Calculated properties

| formula | theory | height of Pt above the clean surface's top atoms [Å] | displacement of Pt from the lattice site [Å] | distance from Pt to the nearest Si [Å] | distance from Pt to the nearest Mo [Å] | Bader charge of Pt [e] | largest displacement of a host atom [Å] |
|---|---|---|---|---|---|---|---|
| Pt in place of one Mo atom 4.6 Å below the Mo/Si-terminated tetragonal MoSi2(110) surface | rev-vdW-DF2 | -4.53 | 0.03 | 2.66 | 3.17 | -1.10 | 0.13 |